DFT results

1. Li4Mn3FeB4O12 (P1, no. 1): r²SCAN+U electron effective mass at 15° from the c axis 0.60 m_0, effective electron mass at 15° to the a direction 0.78 m_0, conduction-band effective mass 10° off the ac-plane normal 0.99 m_0
2. TiMnO3 (C2/m, no. 12): r²SCAN+U electron effective mass along the b axis 1.0 m_0, electron effective mass at 8° from the c axis 4.1 m_0, m_e* (8° from a*) 13 m_0
3. PbTlCsF4 (I4mm, no. 107): r2SCAN effective mass of electrons in the (001) plane 0.82 m_0, c-axis electron effective mass 4.9 m_0
4. IrRhSrP2 (P3_221, no. 154): r2SCAN effective mass of electrons in the (001) plane 1.7 m_0, c-axis electron effective mass 1.1 m_0
5. LiBaBiS3 (Pnma): r2SCAN electron effective mass along a 0.17 m_0, electron effective mass along the b axis 0.49 m_0, c-axis electron effective mass 8.3 m_0
6. PuBaTl2Cl8 (P2/m, no. 10): r²SCAN+rVV10 effective electron mass at 3° to the a direction 3.4 m_0, m_e* at 3° from the ab-plane normal 21 m_0
7. USr2O5 (P2_1/c, no. 14): r2SCAN electron effective mass along a 12 m_0
8. Co3NiPbO8 (C2/m, no. 12): r²SCAN+U electron effective mass at 6° from the c axis 0.62 m_0, m_e* (6° from a*) 0.70 m_0, electron effective mass along the b axis 0.78 m_0